With DFT (LDA), we obtain for dicobalt boride(101) surface [I4/mcm, No. 140] (d_slab = 4.8 Å) (remark: doubtful: it includes the strain energy of another functional's geometry) a surface formation energy of 3.36 J/m^2. Calculations on the (010) surface of mattagamite (cobalt ditelluride) (d_slab = 12.6 Å) with MACE-MPA-0 (machine-learned potential) yield a surface formation energy of 0.34 J/m^2. With DFT (PBEsol), we obtain for orthorhombic indium(II) sulfide(010) surface (d_slab = 21.4 Å) a surface formation energy of 0.78 J/m^2. With DFT (PBEsol), we obtain for AuSbTe₂(112̄0) surface [R3m, No. 160] (d_slab = 4.2 Å) a surface formation energy of 0.39 J/m^2.